Compound  Symmetry  Case  Theory  Remark  Result
ZnO (P63mc) with Ti on 6.25% of the Zn sites (2.6×10²¹ cm⁻³)  -  periodic array of neutral dopants, at the undoped r2SCAN lattice, no spin-orbit coupling  LAK on r2SCAN geometries  not checked against measurements; dopant states pin the Fermi level, so the carrier count is an estimate  doping-induced energy shift of the lowest VBM sublevel, majority spin -0.610 eV; spectral weight, lowest split VBM level (majority spin) 8 %; doping-induced valence-band-edge shift ΔE_v for the second-lowest split component (majority spin) -0.023 eV; spectral weight of the second-lowest VBM-derived level (majority spin) 73 %
alpha-Al2O3  -  Br_O defect, total magnetic moment 1 μB for q = +4 and 2 μB for q = +3, metastable configuration at q = +3  DD-r2SCAN  it has rearranged away from the named sites; one charge is never the lowest (negative U); the spin is unsure; an unsure charge correction  mass-weighted structural difference ΔQ = (Σ m_i ΔR_i²)^½ between charge states +4 and +3 4.40 amu^½ Å; largest atomic displacement between the +4 and +3 charge states 0.46 Å
YNi4B  P6/mmm  -  RPBE  not checked against measurements  Fermi surface area (both spin channels included) 18.2 Å⁻²; average carrier speed at the Fermi level 4.00 ×10⁵ m/s; DOS at E_F 0.396 states/(eV atom)
low-density a-InGaZnO4 (ρ = 5.24 g/cm³)  -  O atom (bonded to 2 In and 2 Zn; 2.84 Å from the defect) at interstitial H (charge -1; as H on metal; nearest metals In at 1.8 Å, In at 1.9 Å, Zn at 2.8 Å, Zn at 3.0 Å and Zn at 3.3 Å)  r²SCAN  such values missed their lab check; a learned potential made the glass; usually not the lowest form at this charge; includes a lasting rearrangement of the glass  ¹⁷O quadrupole coupling C_Q (eQV_zz/h) 2.39 MHz; asymmetry η_Q of the quadrupole coupling tensor 0.09